DFT results

Formula; Symmetry; Case; Functional; Remark; Result
amorphous GeSe; -; reaction Ge-Se + H2O → Ge-OH + H-Se of one molecule with one Ge-Se bond, at one 2.4 Å bond picked for a low product, with the attacked Ge bonded to 4 Se, and the leaving Se to 2 Ge at an angle of 94° to the bond, with the molecule beside it, before it reacts; r2SCAN+rVV10; a learned potential made the glass; "q_Bader(attacked Ge) 0.97 e; leaving Se Bader charge -0.50 e; Bader charge of the oxygen from the molecule -1.29 e; Bader effective charge of the H atom that undergoes transfer 0.62 e"
neutral complex [Ga(C6H6NO6)(H2O)2] in water; -; "octahedral, singlet, ligand bound by 1 amine N and 3 carboxyl O; ligand, in any protonation state: nitrilotriacetate"; B3LYP-D4/C-PCM with no outer waters; -; "O–H bond length of the H with the most positive partial charge 0.974 angstrom; vibrational zero-point energy 481.1 kJ mol⁻¹; coordination number of the Ga center 6"
diamond-cubic Ge; Fd-3m, no. 227; Na_i, net charge +1 e; HSE06 (partly with r2SCAN force constants) + T-matrix; not checked against measurements; lowest resonance frequency of phonon scattering from scattering phase shifts, sharp and broad resonances alike 3.8 THz
hydroxylated MgO(111) slab bearing 13.1 bridging OH per nm²; -; etch step *Mg + *OH + HCl(g) + H2O(g) → *Mg-Cl + H2O(g) + H2O(g) (HCl turning OH into H2O, with H2O as the proton's relay), 0.91 nm² surface cell; transition-state theory on r2SCAN+rVV10; "not checked against measurements; a higher saddle may lie on the way; a lower path may exist; the products lie above the transition state; the saddle covers only a later part of the step; the saddle may be that of another motion"; "log10 of the first-order rate constant in s⁻¹ for crossing the barrier, starting from an intermediate, at 25 °C -3.8; log10 of the first-order rate constant in s⁻¹ for crossing the barrier, starting from an intermediate, at 250 °C 3.5; log10 of the first-order rate constant in s⁻¹ for crossing the barrier, starting from an intermediate, at 600 °C 7.5"
amorphous In-Zn oxide (In:Zn = 1:5); -; "O atom (bonded to 1 In and 2 Zn; 2.16 Å from the defect) at an O vacancy (charge +2; the missing O was bonded to 1 In and 3 Zn; nearest metals Zn at 2.0 Å, Zn at 2.2 Å, Zn at 2.5 Å, In at 2.6 Å and In at 3.3 Å)"; LAK on r2SCAN geometries; "such values missed their lab check; a learned potential made the glass"; C_Q (e²qQ/h) of ¹⁷O 4.95 MHz
hydroxylated anatase TiO2(001) slab with 4.7 terminally bound OH per nm² of surface; -; "Ti atom (in C8H25N4Ti; bonded to 4 N, and to O of the surface) of reacted Ti(NMe2)4 (turned into C8H25N4Ti (with H from the slab, on O)), coverage = 0.78/nm2"; r2SCAN ΔSCF on r2SCAN+rVV10 geometries; "not checked against measurements; the real surface's full reconstruction is left out; other products may be lower; less sure for a transition metal in a compound"; "core-level Ti 2p3/2 binding-energy shift (relative to Ti bonded to 4 N in gaseous Ti(NMe2)4) 1.22 eV; initial-state part of the Ti 2p3/2 shift (relative to Ti bonded to 4 N in gaseous Ti(NMe2)4) 2.27 eV; final-state (screening) part of the Ti 2p3/2 shift (relative to Ti bonded to 4 N in gaseous Ti(NMe2)4) -1.05 eV"
bixbyite Y2O3; -; Sn_Y, charge state 0, total spin 1/2, Y site with CN = 6 (avg. Y–O 2.28 Å), point group ≈ S6; r2SCAN on HSE06 geometries; this charge is never the stable one; "total oxygen spin population 0.58 electrons; total tin spin population 0.33 electrons; total yttrium spin population 0.09 electrons"
free-standing (010) slab of polar orthorhombic (Pca21) ZrO2 with 6 cation layers; -; c-axis polarization, clean 2×1 cell, 2 substitutional Gd on Zr and 1 O vacancy per 54 Å² cell, dopants at mid-thickness; r2SCAN+rVV10; "not checked against measurements; the doped film is only metastable"; "average bond-vector distortion on doping, cation layer 1 from the surface, two-face average 0.17 angstrom; average bond-vector distortion on doping, cation layer 2 from the surface, two-face average 0.41 angstrom; average bond-vector distortion on doping, cation layer 3 from the surface, two-face average 0.30 angstrom"
2H-WSe2; P63/mmc, no. 194; N_Se-P_Se pair, 2H polytype, at the measured lattice, charge 0, C1 symmetry, local vibrational mode: the highest of 7; r2SCAN; -; "harmonic vibrational frequency 609 1/cm; harmonic vibrational frequency with the defect's ¹⁴N replaced by ¹⁵N 589 1/cm"
gas-phase abstraction reaction of SiH3N(CH3)2 with NH2 to give SiH3N(CH2)(CH3) and NH3; -; -; transition-state theory with Eckart tunneling on r2SCAN-D4//ωB97X-D3(BJ); -; "base-10 logarithm of the limiting high-pressure rate constant k_∞ in cm³ molecule⁻¹ s⁻¹ at 100 °C -11.8; base-10 logarithm of the limiting high-pressure rate constant k_∞ in cm³ molecule⁻¹ s⁻¹ at 200 °C -12.0; base-10 logarithm of the limiting high-pressure rate constant k_∞ in cm³ molecule⁻¹ s⁻¹ at 300 °C -12.1; base-10 logarithm of the limiting high-pressure rate constant k_∞ in cm³ molecule⁻¹ s⁻¹ at 400 °C -12.2"
AlTi2N; P63/mmc, no. 194; Pd_i; RPBE on r2SCAN geometries; not checked against measurements; E_sol(Pd) vs. bulk Pd 0.73 eV
ZrHfO4; Pc, no. 7; Si_Hf-V_O pair, polar orthorhombic phase, alternating Hf and Zr (001) planes, +2 charge state, 3-fold coordinated O site, C1 symmetry; r2SCAN; -; "mean Si–O distance (defect Si to 4 O neighbours) 1.682 angstrom; total spin magnetic moment 0 μB"
As2Se3 in the amorphous state; -; reaction As-Se + HF → As-F + H-Se of one molecule with one As-Se bond, local geometry of one site selected for a low transition state: As–Se 2.49 Å, As–Se–As 90°, 3 Se nearest neighbours at the attacked As, 2 As at the leaving Se; PBE0-D3(BJ) on r2SCAN+rVV10 geometries; "the same calculation in r2SCAN+rVV10 missed its lab check on reaction energies; a learned potential made the glass"; ΔE_r with respect to the isolated gas molecule and the empty glass host (exothermic if < 0) 0.49 eV
amorphous In-Ga-Zn oxide (In:Ga:Zn = 1:1:4); -; "O atom (bonded to 1 Ga and 2 Zn; 3.68 Å from the defect) at an O vacancy with one H 2.9 Å away (charge -1; as H on metal; the missing O was bonded to 4 Zn; the metals nearest to the vacant site are Zn at 1.1 Å, Zn at 1.6 Å, Zn at 2.2 Å, Zn at 3.2 Å and Zn at 3.3 Å)"; HSE06 on r2SCAN geometries; "such values missed their lab check; a learned potential made the glass; metals trap two of the electrons, and in HSE06 such forms are almost never as stable as charge +1; includes a lasting rearrangement of the glass"; C_Q (e²qQ/h) of ¹⁷O 5.24 MHz
wurtzite GaN; P63mc; Fe on Ga's site next to a vacancy of N, in its lowest form at each charge; DD-r2SCAN; "its two charges lie on unlike sites or axes; not checked against measurements"; "trap level E_t − E_v (1+/0) 1.80 eV; ∂(ε(+1/0) − E_VBM)/∂P -9 meV/GPa; shift per unit pressure of the (+1/0) trap depth measured from the conduction band edge, E_C − E_T 47 meV/GPa"
the reaction CH3C(O)CHC(CH2)O* → CH3C(O)CHCCH2* + O* on Si-terminated IrSi(011) (axes b < a < c) precovered with 15.3 Si per nm²; -; 1.57 nm² cell; harmonic transition-state theory on RPBE//rev-vdW-DF2; "the surface itself rearranges; the barrier may be too high, as the path starts above the reactants' lowest state; the layer is metastable"; 300 °C reverse rate constant per site at unit coverages, log10(k/s⁻¹) -5.5
C; Fd-3m; Be on C's site next to a vacancy of C, charge -2, spin 1, about C3v symmetry, nucleus: C with 4 C at 1.52 to 1.56 Å, 1.52 Å from the atom with the most spin, mean of 3 alike; DD-PBE0 on HSE06 geometries; -; "A_iso(¹³C) -8.04 MHz; anisotropic ¹³C HFC A_aniso (A∥ = A_iso + 2A_aniso) 0.59 MHz; Voronoi spin population of the atom -0.004 electrons"
CoH(PF3)4 on Si-terminated CoSi2(111) with 4.7 I atoms per nm² preadsorbed; -; surface cell area 1.49 nm²; r2SCAN+rVV10//rev-vdW-DF2; the same calculation in rev-vdW-DF2 missed its lab check on clean surfaces; "adsorption energy E_ads (negative = bound) -0.57 eV; E_ads − E_ads(clean surface), positive if weaker 0.04 eV"
polar orthorhombic (Pca21) Hf0.5Zr0.5O2 with Mg on 6.25% of the cation sites and compensating vacancies on 3.12% of the O sites; -; (111) layer under equibiaxial strain of -2%, one Hf15Zr15Mg2O62 special quasi-random cell, domain-wall-free switching through Pbcm with oxygen displaced across the cation layers; r2SCAN; "the same calculation in r2SCAN+rVV10 missed its lab check; real films switch at far lower fields"; "ideal coercive field from the steepest point of the switching energy profile, forward 21.6 MV/cm; intrinsic coercive field for backward switching, from the steepest slope of the energy path 15.7 MV/cm"
diffusion of the interstitial O along the coincidence interface of Al3Sc(111) with N-terminated WC-type TaN(0001); -; domain-matched at 1:4 surface unit cells, 0° twist, TaN carrying strains of -1.6% and -1.6%; r2SCAN; "this method missed its lab check; an idealized interface"; "migration energy along [10-1] 1.34 eV; migration energy along [-12-1] 1.34 eV; minimum migration barrier over directions, relative to the bulk value 0.75 eV; migration barrier in the easiest direction minus the bulk's, plus the segregation energy -0.44 eV"
hydroxylated wurtzite ZnO(0001), with 5.6 bridging OH per nm²; -; reaction O-H* + InCl3 → O-InCl2* + HCl (first ligand exchange), 1.08 nm² supercell; HSE06-D3(BJ)//r2SCAN+rVV10; "r2SCAN+rVV10 missed its lab check on barriers; the polar slab has an unscreened field; the saddle may be that of another motion"; "barrier height above an intermediate 2.44 eV; relative energy of the TS (separated reactants = 0) -1.51 eV; backward barrier from an intermediate 1.18 eV; overall energy barrier including desorption (largest rise from any state to a subsequent one) 2.85 eV"
N occupying a lattice site of Si with additional H near the interface between a film of Si4O5N2 and its Si(001) substrate; -; in the silicon, 7.3 Å away from interface 1; HSE06; "one site in one model; the passivant doesn't stay bonded at the defect; not checked against measurements"; "binding energy E_b referenced to an isolated H atom, positive for a bound state, with the defect charge unchanged at 0 2.88 eV; binding energy relative to an isolated H atom with the Fermi level at the Si valence band maximum (positive = bound) 2.67 eV; dissociation energy to release a free H atom with the Fermi level at midgap of Si (positive if bound) 2.88 eV; binding energy relative to an isolated H atom with the Fermi level at the Si conduction band minimum (positive = bound) 2.66 eV"
Al2O3(1-102) (α phase, clean surface); -; ordered monolayer of the alcohol C18H38O (R-OH → RO* + H*, R = octadecyl, H* on a surface anion); r2SCAN+rVV10 on rev-vdW-DF2 geometries; this kind of calculation missed its lab check; grafting density that minimizes the energy per molecule (candidates 2.74 and 4.11) 4.11 molecules/nm²
shorted capacitor of polar (Pca21) Hf0.5Zr0.5O2 (001) on Ti-ended TiN(111) and under W(110); -; 8 cation planes thick, ordered alloy, rock-salt TiN and bcc W strained to fit the film, abrupt single-domain model, polarization counted from cubic fluorite, polarized away from the top interface; HSE06 band edges on the r2SCAN+rVV10 line-up; "this method missed its lab check; the film became distorted at an interface"; electron barrier Φ_e at the interface with positive bound polarization charge 0.82 eV
clean monoclinic ZrO2(-111) surface; -; "surface O atom (bonded to 2 Zr, and to P of the adsorbate; 0.2 Å above the adsorbate-free surface's top heavy atom) beside reacted PCl3 (split into Cl2P (on O and Zr) and Cl (on Zr)), coverage = 0.75/nm2"; r2SCAN ΔSCF on r2SCAN+rVV10 geometries; "its lab check passed, but had no case like this; other products may be lower"; "O 1s core ionization energy (relative to the vacuum level of the surface with no adsorbate, calibrated using one experimental peak) 537.27 eV; binding energy offset of the oxygen 1s photoemission peak from the substrate's own peak 2.12 eV; O 1s XPS shift due to initial-state effects, measured from the substrate's own peak 1.39 eV; core-hole screening contribution to the O 1s BE shift relative to the substrate signal 0.73 eV"
single C adatom on the Nb(110) surface; -; -; RPBE; "not checked against measurements; the adatom is metastable, as it's lower once it enters or rearranges the surface"; atomic adsorption energy with respect to the isolated atom (negative means binding) -8.033 eV
an extra O atom in amorphous Ti60Ni40; -; in one cell, at the most stable site, with nearby atoms Ti 2.09, Ti 2.09, Ti 2.12, Ti 2.13, Ti 2.14, Ti 2.17 Å away, without zero-point energy; r2SCAN; "not checked against measurements; a learned potential made the glass"; solution energy E_sol at the lowest-energy site (per atom, referenced to triplet O2 gas) -5.87 eV
single-layer SnS-type SnGeSe2 with upper Ge/Se and lower Sn/Se atoms; -; displacement rotated to the zigzag direction, cell fixed to the polar phase; r2SCAN; not checked against measurements; total energy with respect to the polar structure 440.73 meV per 4-atom cell
initially bare 4H-SiC(11-20) after adsorption of 1.9 H per nm²; -; 1.07 nm² surface cell; rev-vdW-DF2//r2SCAN+rVV10; r2SCAN+rVV10 missed its lab check on level shifts; change in vacuum level on surface modification, aligned to the potential in the slab interior -0.16 eV
non-crystalline In-Zn oxide of metal composition In:Zn = 1:3; -; "O atom (bonded to 1 In and 3 Zn; 3.39 Å from the defect) at interstitial H (charge +1; as a hydroxyl; nearest metals Zn at 2.3 Å, Zn at 2.4 Å, In at 2.7 Å, Zn at 2.9 Å and Zn at 3.2 Å)"; HSE06 on r2SCAN geometries; "such values missed their lab check; a learned potential made the glass; includes a lasting rearrangement of the glass"; C_Q (e²qQ/h) of ¹⁷O 2.42 MHz
Ni3Si; Pm-3m, no. 221; vacancy-mediated chromium diffusion, Ni sublattice, paired with V_Ni, rich limits at the elemental references or the onset of spontaneous vacancy formation, other compounds not considered; RPBE on r2SCAN geometries; "the same calculation in r2SCAN missed its lab check; an upper bound; diffusion in real samples may be far faster"; "Ni-rich activation energy for diffusion via equilibrium vacancies 2.28 eV; Si-rich activation energy for diffusion via equilibrium vacancies 1.72 eV"
Al,Ta-codoped polar orthorhombic Hf0.5Zr0.5O2 (Pca2₁) with 6.25% Al and 6.25% Ta on the cation sites; -; film orientation (001), biaxial strain 0%, one Hf14Zr14Al2Ta2O64 SQS, switching path: uniform, via tetragonal; HSE06 on r2SCAN+rVV10 geometries; the tetragonal structure is distorted; calculated energy gap (at the transition state) 5.49 eV